{"compound": "LiKCsI3", "space_group": "Cmcm, #63", "method": "r2SCAN+rVV10", "average QTAIM charge of Cs [e]": 0.83, "average QTAIM charge of K [e]": 0.81, "average QTAIM charge of Li [e]": 0.89, "average QTAIM charge of I [e]": -0.84}
{"compound": "AgAu7", "space_group": "Fm-3m", "method": "r²SCAN", "average QTAIM charge of Ag [e]": 0.30, "average QTAIM charge of Au [e]": -0.04}